Simulation summary

monoclinic Sr2Au2InGa5 [C2, monoclinic] / r2SCAN+SOC / DOS within ~0.2 eV of E_F: 0.361 states/eV per atom
NbMoSe4 [R3m], at 1.5 GPa / GFN1-xTB (tight binding) / DOS within ~0.2 eV of E_F: 0.795 states/eV per atom
monoclinic Ta2SnTe6 [C2/m, monoclinic] / r2SCAN+rVV10 / DOS within ~0.2 eV of E_F: 0.398 states/eV per atom
Mg5Zn [Amm2], +1% biaxial strain in the (100) plane / LDA / DOS within ~0.2 eV of E_F: 0.357 states/eV per atom